Computed values

DFT (r2SCAN) run on amorphous InGaZnO4 cooled from the melt at 3 K/ps, O atom (bonded to 2 Ga and 1 Zn; 3.78 Å from the defect) at an O vacancy (charge +2; the missing O was bonded to 1 In, 1 Ga and 2 Zn; nearest metals Ga at 1.9 Å, In at 2.1 Å, Zn at 2.5 Å, Zn at 2.5 Å and In at 3.7 Å) (remark: such values missed their lab check; a learned potential made the glass) finished: ¹⁷O quadrupole coupling constant (C_Q) = 5.50 MHz, asymmetry ηQ of the quadrupole coupling tensor = 0.59